Simulation summary

## hexagonal Ga1 O3 Sc1 in P6$_{3}$cm
r²SCAN results
formation energy per atom: -3.0 eV/atom

## hexagonal Ga4 S1 Se3 in P6$_{3}$mc
r2SCAN and r2SCAN+rVV10 results
largest ω$_{LO}$ among the polar modes: 334 cm-1

## Ti$_{2}$GaC MAX phase, Ga 2p core level, reference: gallium, in space group 64
r²SCAN results
core-level binding energy referenced to the Fermi level: 1115.69 eV
XPS binding energy shift: -0.71 eV
initial-state core-level shift: -0.74 eV
screening contribution to ΔE$_{B}$: 0.03 eV

## tetragonal Cl5 Fr2 Pd1 in P4/mmm
r2SCAN+rVV10 results
average on-site IFC (Fr): 31 N/m
average on-site IFC (Pd): 258 N/m
average on-site IFC (Cl): 70 N/m